First-principles data

PBE run on BaSrZr2O6 (space group Amm2), +3% biaxial strain in the (001) plane finished: conduction-band effective mass = 0.49 m0
LDA run on SrYGaO4 (space group I4mm, No. 107), at 12 GPa finished: conduction-band effective mass = 0.55 m0